First-principles data

a film of a-Sc0.8Y0.2O1.5 on Si was studied in r2SCAN meta-GGA (remark: a learned potential made the glass; this method failed its lab check), where its insulator density equals 3.964 g cm⁻³ and its relative permittivity of the insulating film at optical frequencies equals 4.059.

Within r2SCAN meta-GGA, amorphous Al1O0.6N0.6 on GaAs (remark: a learned potential made the glass; this method failed its lab check) is found to have an insulator density of 3.007 g cm⁻³ and a relative permittivity of the insulating film at optical frequencies of 3.534.

a film of a-Ti0.7Si0.3O1.22N0.52 on Ge was studied in r2SCAN meta-GGA (remark: a learned potential made the glass; this method failed its lab check), where its insulator density equals 3.204 g cm⁻³ and its relative permittivity of the insulating film at optical frequencies equals 4.787.

Within r2SCAN meta-GGA, a film of a-Al0.6Sc0.4O1.5 on GaN (remark: a learned potential made the glass) is found to have an insulator density of 3.272 g cm⁻³ and a relative permittivity of the insulating film at optical frequencies of 3.285.

Within r2SCAN meta-GGA, a film of a-Al0.7Ta0.3O1.8 on SiGe3 (remark: a learned potential made the glass; this method failed its lab check) is found to have an insulator density of 4.653 g cm⁻³ and a relative permittivity of the insulating film at optical frequencies of 3.093.

Within r2SCAN meta-GGA, a film of a-Al2O3 on ML MoS2 (remark: a learned potential made the glass; this method failed its lab check) is found to have an insulator density of 3.015 g cm⁻³ and a relative permittivity of the insulating film at optical frequencies of 2.713.

Within r2SCAN meta-GGA, a film of a-Al2Sr2O5 on SiGe (remark: a learned potential made the glass; this method failed its lab check) is found to have an insulator density of 3.651 g cm⁻³ and a relative permittivity of the insulating film at optical frequencies of 2.819.

Within r2SCAN meta-GGA, a film of a-Ti0.7Hf0.3O2 on 4H-SiC (remark: a learned potential made the glass) is found to have an insulator density of 4.977 g cm⁻³ and a relative permittivity of the insulating film at optical frequencies of 4.516.